First-principles data

strained cells' stresses (r²SCAN+rVV10) run on γ-In2Se3 [P61] finished: longitudinal modulus, as AMSET was given it = 46 GPa
r2SCAN run on V2SiAs [P-6m2] finished: bulk modulus = 112 GPa
HSE06 with spin-orbit coupling where it matters, averaged at 300 K, over all directions run on Al2GeSe [I-42d] finished: mean hole mass in HSE06 = 0.62 mₑ
r2SCAN run on MgCdZnAs2 [I41/acd] finished: volume = 23.1 Å³/atom
HSE06 run on Mg8Ru5Os3B32 [Pmm2] finished: calculated band gap = 0.00 eV
r²SCAN+rVV10 run on AgGa3 [Pm-3m] finished: density = 7.59 g/cm³, energy above competing phases = 144 meV/atom, cohesive energy = 2.93 eV/atom, states at Fermi level = 0.41 per eV per atom
r²SCAN+rVV10 run on PbPtO2 [Pccm] finished: bulk modulus = 109 GPa
G₀W₀@HSE06 with spin-orbit coupling run on RaZrS3 [P63/mmc], start: HSE06 finished: margin of the class by G0W0 = 1.24 eV, inversion energy by G0W0 (negative if inverted) = 1.24 eV
HSE06 run on Cd4SnGe2SiAs8 [P1] finished: calculated band gap = 0.69 eV
r²SCAN+U run on BaV2Si4O12 [C2/m] finished: formation energy = -2.93 eV/atom
r2SCAN run on Ca2WRe2O12 [C2/c] finished: volume = 14.3 Å³/atom
HSE06 run on orthorhombic LaYO3 finished: calculated band gap = 6.34 eV
HSE06 run on PbBi6O12 [P1] finished: calculated least direct gap = 1.88 eV, calculated band gap with spin-orbit coupling = 1.70 eV
r²SCAN+U run on MgNi3O7 [R-3] finished: calculated band gap = 1.63 eV
the Boltzmann equation for a metal (on r²SCAN's electron-phonon coupling, with PBEsol's spin-orbit correction) run on Hf2AlC MAX phase finished: mean free path of electrons at 300 K in r2SCAN, with any correction for spin-orbit coupling = 11.0 nm, phonon-limited resistivity at 300 K in r2SCAN, with any correction for spin-orbit coupling = 16.47 μΩ cm, resistivity at 300 K of a square wire 8 nm wide in r2SCAN, with any correction for spin-orbit coupling = 22.1 μΩ cm, Drude lifetime of the electrons at 300 K in r2SCAN, with any correction for spin-orbit coupling = 16.7 fs, ratio of the highest to the lowest resistivity by direction = 4.37, phonon-limited resistivity at 300 K along the best direction = 12.24 μΩ cm
r2SCAN run on Ti3B4C [P63/mmc] finished: magnetic moment = 0.00 μB/atom